Calculated properties

With DFT (r2SCAN), we obtain for an O atom (bonded to 3 In and 1 Zn; to 2 In and 1 Zn without the defect; 3.87 Å from the defect) at interstitial H (charge -1; as a hydroxyl; nearest metals In at 2.5 Å, In at 2.7 Å, Zn at 2.8 Å, In at 2.8 Å and In at 3.1 Å) in low-density non-crystalline InGaZnO4 (mass density 5.24 g/cm³) (remark: such values missed their lab check; a learned potential made the glass; metals trap two of the electrons, and in HSE06 such forms are almost never as stable as charge +1; includes a lasting rearrangement of the glass) a ¹⁷O QCC (C_Q) of -1.87 MHz and a quadrupole asymmetry parameter η of 0.20.